DFT-PBEsol predicts that orthorhombic FeSe2 (+2.4% (100) biaxial strain) has a longest distance from Fe to its first shell of neighbours of 2.368 Å and a strain normal to the (100) plane of -1.470 %.